{"compound": "reactant complex of the gas-phase reaction Ru(cyclo[CHCHCHCHN])(EtCp) + Si(NH2)4 → Ru(NHSi(NH2)3)(EtCp) + cyclo[CHCHCHCHNH]", "system": "singlet; second reactant: a molecular model of an amino group; surface modeled: silicon nitride", "method": "ωB97X-D3(BJ)", "Ru-N bond length (bond that breaks during the reaction) [angstrom]": 2.17, "Mayer bond order of the reaction's scissile Ru–N bond": 0.42, "H-N bond length (bond that breaks during the reaction) [angstrom]": 1.01, "Mayer bond order of the reaction's scissile H–N bond": 0.92, "Ru–N distance (bond formed in the reaction) [angstrom]": 4.07, "Mayer bond order of the Ru–N bond formed in the reaction": 0.00}
{"compound": "gaseous Ru(NH2)⁺", "system": "quintet, cation of: amidoruthenium", "method": "ωB97X-D3(BJ)", "Ru–N interatomic distance [angstrom]": 1.898}
{"compound": "an intermediate of the gas-phase ligand exchange Ru(Me-amd)2(CO)2 + Al(CH3)3 → Ru(Me-amd)(CH3)(CO)2 + Al(Me-amd)(CH3)2", "system": "singlet, with both the old and the new bonds; Me-amd: N,N'-dimethylacetamidinate", "method": "ωB97X-D3(BJ)", "Ru-N bond length (bond that breaks during the reaction) [angstrom]": 2.19, "Mayer bond order of the reaction's scissile Ru–N bond": 0.35, "Al-C bond length (bond that breaks during the reaction) [angstrom]": 2.28, "Mayer bond order of the reaction's scissile Al–C bond": 0.30, "Ru–C distance (bond formed in the reaction) [angstrom]": 2.14, "Mayer bond order of the Ru–C bond formed in the reaction": 0.85}
{"compound": "the gas-phase reaction Ru(EtCp)2 + Si(NH2)4 → Ru(NHSi(NH2)3)(EtCp) + EtCpH", "system": "second reactant: a molecular model of an amino group; surface modeled: silicon nitride; EtCpH: 1-ethylcyclopentadiene", "method": "ωB97X-D3(BJ)", "remark": "the new group bends back onto the metal, which a surface may not allow", "newly formed Ru–N bond distance in product 1 [angstrom]": 1.97, "Mayer bond order of the new Ru-N bond in the first product": 0.65, "q_Hirshfeld(Ru) in product 1 [e]": 0.30}